According to r2SCAN, extra H atom at an interstitial site near the amorphous Y₂O₃/amorphous SiO₂ interface (on the amorphous Y₂O₃ side of interface 2 at 5.6 Å, 1 O + 1 Y neighbours in the +1 state and 4 Y in the -2 state) (remark: one site in one model; a metastable level in HSE06; the H stays a proton, with its electrons on the stack's own atoms; the same calculation in HSE06 missed its lab check) has a (+1/0) charge transition level above the VBM of amorphous Y₂O₃ of 3.08 eV.